formula  symmetry  system  measured  functional  remark  result
cubic Bi2Ge2O7  Fd-3m, cubic  -  -  HSE06  -  calculated smallest direct gap 4.494 eV
Ba4Al6O12Se  I-43m  -  -  MACE-MPA-0 (machine-learned potential)  -  formation energy -3.1 eV per atom
hexagonal CePt2Zn3  P6/mmm, hexagonal  (0001) biaxial strain, ε = -1%  -  TASK  -  magnetic moment 0.2 μB per atom
orthorhombic Ni2Se  Cmcm, orthorhombic  uniaxial [001] strain of +2%  -  r2SCAN+rVV10  -  volume 15 Å³ per atom
LiNaTa2Se6  Amm2  -  -  r2SCAN  -  calculated band gap 1.2 eV
rhombohedral MoCo5Al2  R-3m, rhombohedral  -  -  r2SCAN  doubtful  volume 12 Å³ per atom
trigonal MgTlO6Br  P312, trigonal  -  -  PBEsol  -  lowest optical phonon at the zone centre (negative if imaginary) 71.82 cm⁻¹
orthorhombic LaPtAlGe  Cmcm, orthorhombic  uniaxial [010] strain of +2%  -  r2SCAN  -  longest distance from Ge to its first shell of neighbours 2.573 Å; mean transverse strain -0.782 %
rhombohedral NaLiGeTeO6  R3, rhombohedral  (0001) biaxial strain, ε = -1%  -  PBEsol  -  energy relative to the unstrained cell 2.637 meV/atom; mean in-plane stress, positive in tension -3.304 GPa
tetragonal CaLiSb2  I4/mmm, tetragonal  using the CaMgSb2 cell parameters  -  PET-OMAD-S (machine-learned potential)  -  elastic constant C11 39.39 GPa; elastic constant C12 44.59 GPa; elastic constant C13 21.50 GPa; elastic constant C33 24.65 GPa; elastic constant C44 13.04 GPa
tetragonal Cs2CoF5  P4/mmm, tetragonal  -  -  PBEsol+DMFT  -  largest lasting moment of a d shell in the paramagnet 3.810 μB; largest instantaneous moment of a d shell 3.832 μB
hexagonal Hf4MgGaN2  P-6m2, hexagonal  -  -  PET-OMat-S (machine-learned potential)  -  shear modulus (Hill average) 71.05 GPa; Young's modulus (Hill average) 179.0 GPa; elastic constant C11 241.1 GPa; elastic constant C12 71.25 GPa; elastic constant C13 72.70 GPa; elastic constant C33 204.5 GPa
tetragonal Sr2HfTiO6  P4/mmm, tetragonal  under an applied pressure of 10 GPa  -  LDA  -  volume 12 Å³ per atom
MgNa2SiSe4  I-42m  on the lattice of MgAg2SiSe4  -  HSE06  -  calculated smallest direct gap 3.160 eV
trigonal SiP2O6F2  P-3, trigonal  (0001) biaxial strain, ε = +1.5%  -  GLLB-SC  -  electron effective mass 0.62 electron masses
tetragonal CuAgB2Se4  I-4, tetragonal  (001) biaxial strain, ε = +1.5%  -  PBEsol  -  calculated smallest direct gap 1.558 eV
orthorhombic Ni2MnFe  Pmmm, orthorhombic  -  -  HSE06  -  calculated band gap 0.0 eV
tetragonal Mn2NiIn3  P4/mmm, tetragonal  -  -  r2SCAN  -  volume 17 Å³ per atom
tetragonal GeMg4O5  I4/mmm, tetragonal  under an applied pressure of 20 GPa  -  MACE-MPA-0 (machine-learned potential)  -  volume 10 Å³ per atom
PbSe  P63mc  -  PbSe (Fm-3m): band gap = 0.27 eV (approximate)  LC-ωPBE  -  calculated band gap 3.9 eV
tetragonal MgCd2HgS4  I-42m, tetragonal  -  -  r2SCAN  -  formation energy -0.9 eV per atom
tetragonal lanthanum nickel borocarbide  I4/mmm, tetragonal  using the UNi2B2C cell parameters  -  PET-OMat-S (machine-learned potential)  -  highest zone-centre vibration of the computed cell 1233 cm⁻¹
hexagonal SrCuGe  P6_3/mmc, hexagonal  -  -  rev-vdW-DF2  doubtful: it includes the strain energy of another functional's geometry  formation energy -0.4 eV per atom
monoclinic MnFe5CoGe  P2/m, monoclinic  (100) biaxial strain, ε = +3%  -  HISS  -  calculated band gap 0.0 eV